compound & symmetry & system & theory & me* [m_e] \\
\hline
Ti₃Ni₃PtSb₄ & Cm & lattice parameters set to Ti₃Ni₃PtBi₄ values & DFT (PBEsol) & 0.90 \\